Computed values

Within SevenNet-l3i5 (machine-learned potential), rhombohedral Ba3MgZn2B3O9F3 [R3, No. 146] is found to have a Hill shear modulus of 29.50 GPa, a VRH Young's modulus of 78.58 GPa, a highest Gamma-point phonon wavenumber of the calculated cell of 1254 cm⁻¹, a ΔE_mix vs. P-6 BaZnBO3F and P-6 BaMgBO3F of -1.549 meV/atom, a Poisson's ratio (Hill) of 0.332 and a polycrystalline longitudinal sound velocity of 5.123 km s⁻¹.
Within r2SCAN, hexagonal BaTiTe3 [P6_3/mmc, No. 194] is found to have an E_form of -1.3 eV/atom.
Within PBE, rhombohedral RhCo(11-20) surface [R-3m, No. 166] (7.9 Å thick film) is found to have a ⟨dNN⟩ of 2.485 Å, a slab thickness d between the centres of the outermost atoms of 6.528 Å and a shortest interatomic distance of 2.400 Å.
Within r2SCAN+rVV10, the V_Mo^0 defect in hexagonal WMoSe4 [P-6m2, No. 187] (biaxially strained by +0.75% in the (0001) plane, supercell of 24 atoms, pure-element chemical potentials) (remark: doubtful: it includes the strain energy of another functional's geometry) is found to have an E_f of 5.6 eV.
Within LDA (VWN), a 2D sheet of monoclinic ZrTiSn2Se8 [P2/m, No. 10] (2L) is found to have a density of states N(E) averaged over approximately EF ± 0.2 eV of 0.259 states/eV per atom.
Within rVV10, the Al_Ge defect in orthorhombic GeS2 (germanium disulfide) [Ibam, No. 72] (1-in-12 doping, with -2.4% equibiaxial strain parallel to (001)) (remark: doubtful: the moment doesn't fit the electron count, so bands are partly filled on this k-mesh) is found to have a theoretical max. energy gap near EF of 1.326 eV and a theoretical energy separation between the highest filled and lowest empty states of 0.000 eV. When undoped GeS2 (phase not stated) is measured, the band gap is 3.4 eV.
LiPd5PtCd [P4/mmm] was studied in PET-OMat-S (machine-learned potential), where its V/N equals 16 Å^3/atom.
Within BLYP+D3(BJ), the (010) surface of SrCaH4 [Pmc21] (6.9 Å film) is found to have a surface energy of 1.0 J/m^2.
Within MACE-MPA-0 (machine-learned potential), the Hg_Ga defect (next to 3 As and 1 Sb) in CuPt-type Ga2AsSb (substitution level 1/14) is found to have a substitutional energy of 0.7 eV.
The In_Li defect (next to 4 Bi and 4 Li) in cubic lithium bismuthide [Fm-3m, No. 225] (dopant: In, 2.08%) was studied in revPBE (remark: doubtful: the moment doesn't fit the electron count, so bands are partly filled on this k-mesh), where its total magnetic moment per cell equals 0.731 μ_B and its max. atomic spin moment ms equals 0.090 μ_B.
Within PBE, the Ni_Co defect (site 2 of 2) in hexagonal TaWCo6 [P-6m2, No. 187] (dopant: Ni, 5.56%) is found to have a density of states N(E) averaged over approximately EF ± 0.4 eV of 0.849 states/eV per atom, a degree of spin polarisation around EF of -15.71 %, a total magnetic moment per cell of 6.521 μ_B and a max. atomic spin moment ms of 0.501 μ_B.
Within HSE06@PBE, the V_S^0 defect (site 1 of 3) in monoclinic Bi2Sb2S3Te3 [Cm, No. 8] (supercell of 30 atoms) is found to have a theoretical max. energy gap near EF of 0.292 eV and a theoretical energy separation between the highest filled and lowest empty states of 0.292 eV.
A 2D sheet of GaS (gallium(II) sulfide) was studied in PBE+D3(BJ), where its theoretical max. energy gap near EF equals 2.336 eV and its theoretical energy separation between the highest filled and lowest empty states equals 2.336 eV.
The V_Pd^0 defect in orthorhombic palladium diselenide (Se-rich environment, 24 atoms per supercell) was studied in MACE-MPA-0 (machine-learned potential) (remark: doubtful: it includes the strain energy of another functional's geometry), where its E_f equals -0.1 eV.
zinc-blende GaSb [F-43m] was studied in PW91 (remark: doubtful: it includes the strain energy of another functional's geometry), where its E_form equals -0.2 eV/atom. As measured, it has a formation enthalpy of -41.8 kJ/mol (298 K).
Within LDA, a neutral Si-on-W antisite (next to 2 Ge and 8 Si) in W2Si3Ge [Amm2] (36-atom cell, from the pure elements) (remark: doubtful: it includes the strain energy of another functional's geometry) is found to have an E_f of 4.4 eV.
trigonal PtSeTe(11-20) surface [P3m1, No. 156] (9.8 Å thick film) was studied in LDA (remark: doubtful: it includes the strain energy of another functional's geometry), where its surface energy equals 1.0 J/m^2.
GaAl3B2As6 [Cm] was studied in HSE03, where its theoretical energy gap equals 0.9 eV.
HfZrTa4Nb6N12 [Cm] was studied in PBEsol, where its density of states N(E) averaged over approximately EF ± 0.4 eV equals 0.275 states/eV per atom and its ΔE_mix vs. Pm HfTa2Nb3N6 and Pm ZrTa2Nb3N6 equals 0.008 meV/atom.
Within PBEsol, InAl3As4 [Cc] is found to have an orientationally averaged effective hole mass (harmonic average) of 0.199 m_0.
tetragonal Ca3BN3(110) surface [P4/mmm, No. 123] (10.1 Å thick film) was studied in HSE06@PBE, where its theoretical lowest direct band-gap energy E_dir equals 1.786 eV.
Within rVV10, monoclinic Hf2ZrS2Se4 [Cm, No. 8] is found to have an incompressibility of 36 GPa.
Within PBE, the (110) surface of GeSiO4 [C2221] (10.2 Å film) is found to have an electron affinity χ of 4.5 eV.
orthorhombic Na2Li2AgCl3Br2 [Imm2, No. 44] was studied in WC, where its theoretical energy gap equals 2.8 eV.